We ran PBEsol on r2SCAN geometries on indium on the carbon site in zirconium monocarbide (ZrC) (space group No. 225) (remark: not checked against measurements) and found that its heat of solution of indium (references: bulk In, diamond-phase carbon) is 5.39 eV.